hybrid DFT (HSE06) gives Ti2TaMoC3 in P1 a calculated VBM–CBM gap of 0.00 eV. hybrid DFT (HSE06) predicts that Sr4CrFeO6 in C2/m (+1.6% uniaxial strain along [001]) has a calculated min. direct gap of 1.828 eV and a maximum spin magnetic moment on a single atom of 3.600 μ_B. DFT-PBEsol gives In4Al2NP5 in Pm a formation energy from the elements of -0.23 eV/atom. DFT (LDA) gives MgPbSnSe3 in P3m1 a formation energy from the elements of -0.71 eV/atom. hybrid DFT (HSE06) gives CsH in Pm-3m a calculated min. direct gap of 3.624 eV. In experiments on CsH (Fm-3m), the band gap is 4.4 eV (at zero pressure). DFT (r2SCAN) predicts that CuC2N3 in Pnma has a calculated VBM–CBM gap of 2.92 eV. hybrid DFT (HSE06) gives Pt3Ag7 in C2/m (+1.5% biaxial strain in the (001) plane) a D(E) averaged from about 0.2 eV below to about 0.2 eV above EF of 0.232 states/eV per atom. PET-MAD-S 1.6 (machine-learned potential) predicts that V2Rh3 in Immm has a frequency of the lowest Γ-point optical mode (negative values denote imaginary frequencies) of 76.80 cm⁻¹. DFT (r2SCAN) gives LiNbO3-type ZnGeO3 a directionally averaged hole effective mass (harmonic mean) of 2.461 m0. PET-OMat-S (machine-learned potential) predicts that Hg4Zn3Se2Te5 in R3m (+1.5% shear strain between [1-100] and [0001]) has a strain energy of 0.323 meV atom⁻¹ and a stress in shear of 0.218 GPa. SCAN gives K2TaBr6 in Fm-3m (remark: doubtful: it includes the strain energy of another functional's geometry) a formation energy from the elements of -1.53 eV/atom. DFT (r2SCAN) gives a freestanding sheet of NbS2 (+1% uniaxial strain in its plane, at right angles to a shortest lattice vector) an electron work function of 5.41 eV. DFT (r2SCAN) gives ordered Al0.625Ga0.375N in C222 a calculated min. direct gap of 2.953 eV. DFT (LDA) predicts that Te2SbAsCl2 in Cm (on the lattice of Te2BiAsCl2) has a calculated min. direct gap of 0.682 eV. HSE06+D3(BJ) predicts that BaAsTe2F in C2/m has a calculated min. direct gap of 0.396 eV and a directionally averaged hole effective mass (harmonic mean) of 0.066 m0. r2SCAN+rVV10 gives CrPt2 in Immm (remark: not the ground state; doubtful) a formation energy from the elements of -0.10 eV/atom. MACE-MPA-0 (machine-learned potential) gives Hf5Rh in C2/m a VRH shear modulus G of 51.64 GPa, an aggregate Young's modulus Y (VRH) of 137.6 GPa, a νH of 0.333, an aggregate compressional wave velocity VP of 3.913 km/s, a speed of sound (shear waves, polycrystal) of 1.960 km/s and a Debye temperature derived from elastic moduli of 239.2 K. DFT-PBEsol predicts that HgAsP in P3m1 has a K0 of 23 GPa. DFT (r2SCAN) predicts that BeTiIrGa in F-43m has a directionally averaged hole effective mass (harmonic mean) of 0.509 m0. OFR2 gives BaMoAsO6 in P-31c (remark: doubtful: it includes the strain energy of another functional's geometry) a relative energy vs. P312 ordering of -0.499 meV atom⁻¹. v2-sregTM gives BaMnP in P4/nmm a net magnetization of 0.53 μ_B/atom. OFR2 gives Mo2Sb3 in R-3c (remark: doubtful: it includes the strain energy of another functional's geometry) a formation energy from the elements of 0.21 eV/atom. DFT (LDA) predicts that CaPd4O8 in R-3m (+1.5% biaxial strain in the (0001) plane) (remark: doubtful: the average over energy may be far from the value at the Fermi level itself, and can even change the other way) has a D(E) averaged from about 0.4 eV below to about 0.4 eV above EF of 0.755 states/eV per atom. DFT (LDA) gives Zr3Hf2S7Se3 in P3m1 (on the lattice of Zr3Pt2S7Se3) (remark: doubtful: the gap is so narrow that the bands may be crossed or inverted) a calculated min. direct gap of 0.638 eV. DFT (LDA) gives Mn3ZnGe2 in P6/mmm (remark: doubtful) a frequency of the lowest Γ-point optical mode (negative values denote imaginary frequencies) of -81.21 cm⁻¹. DFT-PBEsol gives HfMnIr2Co2Al2 in P-4m2 a unit-cell edge length a of 4.200 Å, a unit-cell edge length c of 6.094 Å, a mass density of 12.20 g/cm³ and a mean nearest-neighbor separation of 2.569 Å. r2SCAN+D3(BJ) predicts that HfSn4S8Se2 in C2/m (+3% biaxial strain in the (001) plane, other dimensions held) has a mean nearest-neighbor separation of 2.603 Å, a shortest Se–neighbor distance in the first coordination shell of 2.692 Å and a largest Se–ligand distance in the first coordination shell of 2.725 Å. DFT (r2SCAN) gives RuMo3 in P21/m (at 12 GPa) a largest Mo–ligand distance in the first coordination shell of 2.941 Å and a volume change of -4.039 %. DFT-PBEsol predicts that cubic Mg2Ge (-1% uniaxial strain along [001]) has an average volume per atom of 21.3 Å³/atom. DFT (r2SCAN) predicts that Zr12AlGaO2 in R-3 (+1.5% biaxial strain in the (0001) plane, other dimensions held) has a calculated VBM–CBM gap of 0.00 eV. MS1 predicts that HfTa2Pt2S10 in C2/m has a spectral reflectance at 589 nm of 33.94 %, a refractive index at 589 nm of 2.873, an absorption index k at 589 nm of 1.548, a refractive index at 193 nm of 2.142 and an absorption index k at 193 nm of 1.457. hybrid DFT (HSE06) predicts that trirutile WV2O6 (-0.75% uniaxial strain along [100]) (remark: doubtful) has a calculated VBM–CBM gap of 1.41 eV.